First-principles data

Formula & Symmetry & Theory & Result \\
\hline
AlZr5 & #8 & DFT (r2SCAN) & interband part of Im ε(ω) at a photon energy of 0.5 eV 101; interband part of Im ε(ω) at a photon energy of 0.75 eV 71; interband part of Im ε(ω) at a photon energy of 1 eV 52; interband part of Im ε(ω) at a photon energy of 1.25 eV 38; interband part of Im ε(ω) at a photon energy of 1.5 eV 31; interband part of Im ε(ω) at a photon energy of 2 eV 23 \\
V4Mn5Ru & P4/mmm & DFT (r2SCAN) & interband part of Im ε(ω) at a photon energy of 0.5 eV 55; interband part of Im ε(ω) at a photon energy of 0.75 eV 37; interband part of Im ε(ω) at a photon energy of 1 eV 23; interband part of Im ε(ω) at a photon energy of 1.25 eV 17; interband part of Im ε(ω) at a photon energy of 1.5 eV 23; interband part of Im ε(ω) at a photon energy of 2 eV 22 \\
CuMg11Y & #12 & DFT (r2SCAN) & interband part of Im ε(ω) at a photon energy of 3 eV 6.7; interband part of Im ε(ω) at a photon energy of 5 eV 1.5 \\
PdNaRbSb2 & #63 & r2SCAN+rVV10 & interband part of Im ε(ω) at a photon energy of 3 eV 6.4; interband part of Im ε(ω) at a photon energy of 5 eV 3.8 \\